Calculated properties

crystal, space group, method, C44 [GPa], Poisson's ratio (Hill), longitudinal sound speed in the polycrystalline material [km s⁻¹], polycrystalline transverse sound velocity [km s⁻¹], Debye temperature derived from elastic moduli [K], experimental value
rutile GeO2, P42/mnm, SevenNet-0 (machine-learned potential), 117.2, 0.254, 7.666, 4.399, 681.1, "C44 161.5 GPa (rutile structure, 298 K), Poisson's ratio 0.26 (tetragonal, isotropic average), longitudinal speed of sound 8.56 km/s (rutile, 293 K, Hill average of single-crystal elastic constants, ultrasonic pulse), transverse speed of sound 4.9 km/s (rutile, 298 K), Debye temperature 870 K (tetragonal)"